First-principles data

Task: estimate the MACE-MPA-0 (machine-learned potential) result for FeGa (P6/mmm).
Answer: polycrystalline shear modulus in the Voigt-Reuss-Hill approximation 66.88 GPa, isotropic Young's modulus in the Voigt–Reuss–Hill (VRH) scheme 170.8 GPa, elastic constant C11 234.6 GPa, elastic constant C12 119.7 GPa, elastic constant C13 46.70 GPa and elastic constant C33 258.1 GPa

Task: estimate the SevenNet-l3i5 (machine-learned potential) result for SrAl2Ge2O8 (P-3).
Answer: polycrystalline shear modulus in the Voigt-Reuss-Hill approximation 34.58 GPa, isotropic Young's modulus in the Voigt–Reuss–Hill (VRH) scheme 90.79 GPa, elastic constant C11 147.5 GPa, elastic constant C12 70.65 GPa, elastic constant C13 45.66 GPa and elastic constant C33 118.7 GPa